Simulation summary

compound, space group, case, method, E_strain [meV per atom], half-trace of the in-plane stress tensor (compression negative) [GPa]
rhombohedral SnGeTe2, "R-3m, rhombohedral", biaxially strained by +2.4% in the (0001) plane, MACE-MPA-0 (machine-learned potential), 5.743, 1.266